[HSE06 hybrid DFT] aluminium nitride, C-on-N substitution (C_N), total spin moment of 1 μB in the +4 charge state and 0 μB in the +3 charge state (remark: it has rearranged away from the named sites; one charge is never the lowest (negative U); an unsure charge correction; such energies were too low in their lab check): vertical emission energy if radiative (electron capture at charge +4) = 3.92 eV, vertical photoionization energy (hole release from charge +4) = 1.68 eV
[DD-PBE0 on HSE06 geometries] β-Si3N4 (P63/m), Ta on Si's site, charge 0, spin 1/2, about Cs symmetry, nucleus: Ta with 5 N at 1.94 to 2.73 Å, part of the defect and with the most spin (remark: transition-metal guests' couplings missed their lab check; the orbital term is left out, and may be large; the isotropic part lacks core polarization): axial ¹⁸¹Ta hyperfine coupling b (A∥ = a + 2b) = 62.3 MHz